SCAN run on GaAl2Sb3 (P3m1) finished: computed smallest direct gap = 0.583 eV
HSE06@PBE run on monoclinic BeCd4Se2Te3(010) (Cm, no. 8), 6.5 Å film finished: computed smallest direct gap = 2.339 eV
HSE06 run on PbSnSe2 (P4/nmm), (100) surface, 8.7 Å film finished: computed smallest direct gap = 1.375 eV
optB88-vdW run on tetragonal barium sulfide (Ba2S3) (I41md, no. 109), (110) surface, 4.2 Å film finished: computed smallest direct gap = 1.772 eV
PBEsol+D3(BJ) run on antifluorite Li2Se(111), 10.3 Å film finished: computed smallest direct gap = 3.503 eV
HSEsol run on rhombohedral ordered Sc0.5In0.5N(11-20) (R-3m, no. 166), 9.9 Å film finished: computed smallest direct gap = 1.286 eV
HSE06 run on rhombohedral zinc tin nitride (ZnSnN2) (R3m, no. 160), (11-20) surface, 6.8 Å film finished: computed smallest direct gap = 0.877 eV
PBEsol run on rhombohedral ZnSiPAs(11-20) (R3m, no. 160), 3.9 Å film finished: computed smallest direct gap = 0.612 eV